Within rVV10, VMoSSe₃ (space group P3m1) (lattice parameters set to WMoSSe₃ values) is found to have a mean distance to the nearest neighbour of 2.505 Å and a mean distance from the V site to its 6 nearest neighbours of 2.516 Å. Within PBE+D3(BJ), GeSc₂Se₂Te₂ (space group R3m) (under an applied pressure of 3 GPa) is found to have a volume of 24.4 Å³ per atom. Within DFT (PBEsol), HgCd3S2Se2 (space group P3m1) (+3% biaxial strain in the (0001) plane) (remark: without LO-TO splitting) is found to have a highest zone-center phonon of 273 cm⁻¹. Within DFT-LDA, Cs₂LiIrC₆N₆ (space group Fm3̄m) is found to have an electron effective mass of 0.54 electron masses. Within PBE+U, TlFeGaF₆ (space group P4₂nm) is found to have a largest spin moment on one atom of 3.790 μB. Within DFT-LDA, ordered Na₀.₇₅Li₀.₂₅S (space group P3̄m1) (remark: doubtful: it includes the strain energy of another functional's geometry) is found to have a formation energy of -0.93 eV per atom. 6H-ZnS (space group P63mc) (started as P63mc (form 2)) was studied in DFT (PBEsol), where its formation energy equals -0.83 eV per atom. When ZnS (phase not stated) is measured, the formation enthalpy is -48.5 kcal/mol, or -1.05 eV/atom (298 K). Pb3Sn2Se2Te3 (space group I4mm) (+3% uniaxial strain along [110]) was studied in DFT (PBE), where its lattice constant a equals 4.572 Å, its lattice constant c equals 32.02 Å, its density equals 6.949 g/cm³, its mean distance to the nearest neighbour equals 3.037 Å, its shortest distance from Sn to its first shell of neighbours equals 3.042 Å and its longest distance from Sn to its first shell of neighbours equals 3.344 Å.